Computed values

With GFN1-xTB (tight binding), we obtain for zinc-blende AlP (F4̄3m) (uniaxial strain ε = -1% along [111]) an energy relative to the unstrained structure of 0.769 meV per atom and a uniaxial tensile stress (negative in compression) of -1.181 GPa.